DFT results

[GFN1-xTB (tight binding)] PbBiInTe₄ [I4̄m2]: softest optical mode frequency at q = 0 (negative if unstable) = -71.79 cm⁻¹